DFT results

At the r²SCAN level, Sc₄Ru₂Zn [R-3m] shows a width of the hyperbolic region of 0.00 eV and an interband ε2 averaged over 800–2500 nm of 29.
According to r²SCAN, Sc3Zn3Ga2 [Cmcm] has a width of the hyperbolic region of 0.00 eV and an interband ε2 averaged over 800–2500 nm of 42.
According to r²SCAN, Y3Ru2Ag [P4/mmm] has a width of the hyperbolic region of 0.00 eV and an interband ε2 averaged over 800–2500 nm of 37.
At the r²SCAN level, MnNi₉Ge₂ [P4/mmm] shows a width of the hyperbolic region of 0.00 eV and an interband ε2 averaged over 800–2500 nm of 58.
At the r²SCAN level, Mg₂NiRhGe₂ [Ibam] shows a width of the hyperbolic region of 0.00 eV and an interband ε2 averaged over 800–2500 nm of 27.
At the r²SCAN level, Sc₂NiS [Cmcm] shows a width of the hyperbolic region of 0.00 eV and an interband ε2 averaged over 800–2500 nm of 28.
According to r²SCAN, Zr₆Rh₅Ir [Immm] has a width of the hyperbolic region of 0.00 eV and an interband ε2 averaged over 800–2500 nm of 36.
At the r²SCAN level, Y₆AsP₂Se₃ [C2/m] shows a width of the hyperbolic region of 0.00 eV and an interband ε2 averaged over 800–2500 nm of 5.2.